Calculated properties

- PtIn [C2/m], at 300 K: r²SCAN ω at 50% κ_ph accumulation (100 nm grains) 37 1/cm, ω at 90% κ_ph accumulation (100 nm grains) 92 1/cm
- Ti(AsO4)F [C2/c], at 300 K: r²SCAN ω at 50% κ_ph accumulation (100 nm grains) 88 1/cm, ω at 90% κ_ph accumulation (100 nm grains) 317 1/cm
- ScInIrO6 [P-31c], at 300 K: r²SCAN ω at 50% κ_ph accumulation (100 nm grains) 80 1/cm, ω at 90% κ_ph accumulation (100 nm grains) 219 1/cm
- Pt4SeS3 [P-4m2], at 600 K: r²SCAN ω at 50% κ_ph accumulation (100 nm grains) 73 1/cm, ω at 90% κ_ph accumulation (100 nm grains) 137 1/cm